Task: estimate the DFT-r2SCAN result for LiAgSr2Te2F2 (No. 115).
Answer: E_f -2.37 eV/atom

Q: What does PET-OMat-S (machine-learned potential) give for VNi2Ge (vanadium nickel germanide) (No. 139)?
A: The E_f is -0.24 eV/atom.

Q: What does DFT-r2SCAN give for BaCa2Cu2Si2 (barium calcium copper silicide) (No. 166)?
A: The E_f is -0.37 eV/atom.

Q: What does AM05 give for Sr4Ga3Si (strontium gallium silicide) (No. 25) (remark: doubtful: it includes the strain energy of another functional's geometry)?
A: The E_f is -0.40 eV/atom.

Task: estimate the PET-OMAD-S+D3(BJ) (machine-learned potential) result for Ga2Al4P5As (No. 8).
Answer: E_f -0.44 eV/atom

Task: estimate the DFT-r2SCAN result for VGaF3 (vanadium gallium fluoride) (No. 221).
Answer: E_f -2.41 eV/atom

Q: What does DFT-PBEsol give for CaAl2As2 (R-3m)?
A: The E_f is -0.66 eV/atom.

Task: estimate the DFT-r2SCAN result for Ba2SrWSe6 (barium strontium tungsten selenide) (No. 12).
Answer: E_f -1.41 eV/atom

Q: What does DFT-r2SCAN give for titanite-type CaGe2O5 (No. 15)?
A: The E_f is -2.32 eV/atom.

Q: What does SevenNet-l3i5 (machine-learned potential) give for Ag6GeSO8 (No. 141)?
A: The E_f is -0.74 eV/atom.

Task: estimate the DFT-r2SCAN result for YCr2Ge2 (yttrium chromium germanide) (No. 139).
Answer: E_f -0.54 eV/atom

Task: estimate the SevenNet-0 (machine-learned potential) result for Ru2PtGa3 (P4/mmm).
Answer: E_f -0.48 eV/atom